Crystal & Symmetry & System & Theory & Result & observed \\
\hline
Ta$_2$ZrHf$_3$N$_6$ & C2, #5 & uniaxial strain ε = +1.2% along [001] & PBE & cell parameter a 9.290 Å; lattice parameter b 5.347 Å; c lattice constant 6.385 Å; volumetric mass density 12.95 g/cm³; average nearest-neighbor distance 2.231 Å; smallest first-neighbour distance of hafnium 2.233 Å & - \\
CuAgBr$_2$ & P-4m2, #115 & - & PBE+D3(BJ) & calculated band gap E$_g$ 0.74 eV & - \\
cubic Laves phase LaAl2 & Fd-3m & - & PET-OMAD-S (machine-learned potential) & K$_0$ 62 GPa & bulk modulus 69 GPa \\
HfGeSi4N8 & Pm & - & GFN1-xTB (tight binding) & atomic volume 12.0 Å3/atom & - \\
FeNiTl$_2$F$_7$ & Imma, #74 & - & PBE+U & cell parameter a 7.761 Å; lattice parameter b 10.78 Å; c lattice constant 8.366 Å & - \\
ordered Sn$_{1.5}$Ge$_{0.5}$C & P3m1, #156 & - & PET-OMat-S (machine-learned potential) & shear modulus (VRH average) 34.19 GPa; E$_{VRH}$ 88.88 GPa; second-order elastic constant C$_{11}$ 113.8 GPa; second-order elastic constant C$_{12}$ 37.12 GPa; second-order elastic constant C$_{13}$ 60.36 GPa; second-order elastic constant C$_{33}$ 133.4 GPa & - \\
Cd2AsBr & R3m & - & optB88-vdW & atomic volume 30.8 Å3/atom & - \\
germanium carbide & P3m1, #156 & biaxial ε$_∥$ = -4.5%, (0001) plane & GFN1-xTB (tight binding) & atomic volume 11.6 Å3/atom & - \\